DFT results

1. Cs3AgI2 (space group No. 63): r2SCAN mean atomic volume 55.3 Å^3/atom
2. K3BiO4 (space group No. 13): r2SCAN formation energy -1.44 eV/atom
3. ZnScNb2N5 (space group R-3m): r2SCAN magnetic moment per atom 0.00 Bohr magnetons per atom
4. TiNb3O6 (space group R-3): HSE06 with spin-orbit coupling theoretical band gap 1.35 eV